formula & space group & system & functional & remark & result & experimental value \\
\hline
Cu2MgSiS4(010) (Pmn21) covered by lead sulfide (111) (Fm-3m) & - & - & r2SCAN+rVV10 with HSE06 band edges & this method missed its lab check & conduction-band offset (PbS minus Cu2MgSiS4) -1.04 eV & - \\
tetragonal Ti4IrSb2 & I4/mcm & 193Ir Mössbauer spectroscopy & r²SCAN & - & QS(Ir) -2.45 mm/s; Vzz at the Ir nucleus -15.9 ×10²¹ V/m²; asymmetry parameter η of the Ir EFG tensor 0.00 & - \\
monoclinic MnSb2F8 & C2/m & - & r2SCAN with spin–orbit coupling & - & manganese orbital moment m_orb for the [1 0.79 0.37] spin direction 0.002 μ_B; manganese orbital moment m_orb for the [−0.13 0.39 1] spin direction 0.002 μ_B & - \\
orthorhombic SrPtCd & Pnma & - & r²SCAN & - & Vzz at the Pt nucleus -14.8 ×10²¹ V/m²; asymmetry parameter η of the Pt EFG tensor 0.94 & - \\
orthorhombic ordered Mg0.25Zn0.75O & Pmn21 & native zinc interstitial, at the chemical potential limit most favorable to the defect & r2SCAN with HSE06 band edges & further charges may be stable & energy of defect formation with the Fermi level at the gap centre 0.96 eV & - \\
MnO2 & I4/m & - & r2SCAN+U & - & paramagnetic Curie temperature θp -20 K & MnO2 (phase not stated): Curie-Weiss temperature -480 K \\
orthorhombic Ba8IrPt2Au & Cmmm & - & r²SCAN & - & Vzz at the Au nucleus 11.6 ×10²¹ V/m²; asymmetry parameter η of the Au EFG tensor 0.48; unsigned quadrupole coupling constant (QCC) of Au 153 MHz; highest pure quadrupole resonance frequency of gold 79.5 MHz & - \\
tetragonal LaFeB & P4/nmm & - & r2SCAN with spin–orbit coupling & - & orbital moment of La for c-axis magnetisation -0.007 μ_B; m_orb(La) for M ∥ a -0.009 μ_B & - \\
Mg3Ir2Al & Fd-3m & - & r²SCAN & - & unsigned quadrupole coupling constant (QCC) of Ir 273 MHz; highest pure quadrupole resonance frequency of iridium 136 MHz & - \\
RbIn5S8 & C2/m & Mn on In's site, site 4i at 0.15 0 0.42, in the growth that favours it most & r2SCAN with HSE06 band edges & - & formation energy at the VBM for charge state +5 -1.23 eV; formation energy at the VBM for charge state +2 -0.09 eV; formation energy at the VBM for charge state +1 -0.32 eV; formation energy at the VBM for charge state 0 0.57 eV & - \\
normal spinel Mg2TiO4 & Fd-3m & magnesium vacancy & HSE & - & trap level Et − Ev (3+/4+) 0.15 eV; trap depth Ec − Et (3+/4+) 6.15 eV; trap level Et − Ev (−/0) 1.46 eV; trap depth Ec − Et (−/0) 4.84 eV & - \\
rhombohedral ZnO & R3m & - & r²SCAN & - & effective mass of the hole polaron 2.9 m₀ & - \\
Heusler Fe2VGe & - & - & r2SCAN with spin–orbit coupling & - & magnetic anisotropy energy density -0.71 MJ/m³; magneto-crystalline anisotropy energy E_MCA -0.11 meV per magnetic atom & - \\
hexagonal Zr5NiSb3 & P63/mcm & neutral antimony vacancy, Sb-rich conditions & r²SCAN & ends as Ni on Sb's site beside a vacancy of Ni & defect formation energy 2.91 eV & - \\
Ca3Ge3Mo2O12 & Ia-3d & at 600 K & r2SCAN+U & - & frequency below which phonons contribute 50% of κL 58 cm^-1; frequency below which phonons contribute 90% of κL 168 cm^-1 & - \\
orthorhombic TaNi2Ir & Cmcm & - & r²SCAN & - & asymmetry parameter η of the Ta EFG tensor 0.11 & - \\
2D heterostructure bismuth telluride/germanium monohydride & - & - & r2SCAN+rVV10 with HSE06 band edges & unreliable, as it has next to no gap; this method failed a lab check: barrier for holes & valence-band offset (GeH minus Bi2Te3) 0.415 eV & - \\
FrCuMnF6 & P-1 & - & r2SCAN+U & - & Vzz at the Fr nucleus 4.36 ×10²¹ V/m²; asymmetry parameter η of the Fr EFG tensor 0.53 & - \\
monoclinic Mg8PtCu2 & C2/m & - & r²SCAN & - & Vzz at the Pt nucleus -5.32 ×10²¹ V/m²; asymmetry parameter η of the Pt EFG tensor 0.03 & - \\
pseudowollastonite-type BaGeO3 & C2/c & native germanium interstitial & r2SCAN with HSE06 band edges & further charges may be stable & trap level Et − Ev (3−/0) 4.71 eV; trap depth Ec − Et (3−/0) 0.70 eV & - \\
monoclinic Rh2Pd2Pt3 & C2/m & - & r2SCAN with spin–orbit coupling & - & Rh orbital moment for magnetization along [3 0 −4] 0.035 μ_B; Pd orbital moment for magnetization along [3 0 −4] 0.017 μ_B; Rh orbital moment for magnetization along the b axis 0.060 μ_B; Pd orbital moment for magnetization along the b axis 0.007 μ_B & - \\
bismuth diselenide (10-1) (C2/m) covered by dysprosium chloride (001) (Cmcm) & - & - & r2SCAN+rVV10 with HSE06 band edges & 4f levels left out & valence-band offset (DyCl3 minus BiSe2) -2.64 eV; conduction-band offset (DyCl3 minus BiSe2) 1.44 eV & - \\
monoclinic Pd2Pt4Au & C2/m & 197Au Mössbauer spectroscopy & r²SCAN & - & QS(Au) 0.18 mm/s; Vzz at the Au nucleus 1.69 ×10²¹ V/m²; asymmetry parameter η of the Au EFG tensor 0.01 & - \\
Sr2NiAuN & P4/mmm & 197Au Mössbauer spectrum & r²SCAN & - & QS(Au) -1.09 mm/s; Vzz at the Au nucleus -10.3 ×10²¹ V/m²; asymmetry parameter η of the Au EFG tensor 0.00 & - \\
SiO2 & P21/c & - & r²SCAN & - & Si a-axis RMS displacement at 298 K 0.089 angstrom; RMS atomic displacement (Si, b axis, 298 K) 0.094 angstrom; √⟨u_c²⟩ of Si at 298 K 0.092 angstrom; O a-axis RMS displacement at 298 K 0.121 angstrom; RMS atomic displacement (O, b axis, 298 K) 0.142 angstrom; √⟨u_c²⟩ of O at 298 K 0.131 angstrom & - \\
cubic UO3 & Pm-3m & cerium on the uranium site, in equilibrium with the host's decomposition products & r2SCAN with HSE06 band edges & The perfect crystal gains by a distortion that a defect or a carrier set off in another calculation, so it is probably unstable at 0 K, and these numbers are for the undistorted form & formation energy at the VBM for charge state +1 2.02 eV & - \\
Cu6Sn5(110) (C2/c) deposited on titanium hydride (101) (I4/mmm) & - & - & r2SCAN+rVV10 & the work of separation and contact potential missed their lab checks & ideal work of separation 1.41 J/m^2; contact potential difference Φ(Cu6Sn5) − Φ(TiH2) 0.30 eV & - \\
orthorhombic TiFeCoNi & Pmmm & - & r2SCAN with spin–orbit coupling & - & magnetic anisotropy energy density 0.25 MJ/m³; magneto-crystalline anisotropy energy E_MCA 0.037 meV per magnetic atom; magnetic anisotropy field HK 0.91 T; dimensionless magnetic hardness (κ) 0.81; theoretical limit of the magnetic energy product (BH)_max 96 kJ/m³ & - \\
rhombohedral Na4CdU3N8 & R-3m & cadmium-on-sodium antisite, lattice site 3a (0 0 0), host decomposition products as atomic reservoirs & r2SCAN with HSE06 band edges & further charges may be stable & energy of defect formation with the Fermi level at the gap centre 0.79 eV & - \\
rhombohedral Na4Zr2Si3O12 & R-3c & - & r²SCAN & - & m*_pol (electron) 1.1 m₀ & - \\
tetragonal Pd2AuSb & P4/mmm & 197Au Mössbauer spectroscopy & r²SCAN & - & QS(Au) 0.65 mm/s; Vzz at the Au nucleus 6.15 ×10²¹ V/m²; asymmetry parameter η of the Au EFG tensor 0.00 & - \\
Sc4CoPd2 & R-3m & - & r2SCAN with spin–orbit coupling & - & magnetic anisotropy energy density 0.076 MJ/m³; magneto-crystalline anisotropy energy E_MCA 0.064 meV per magnetic atom & - \\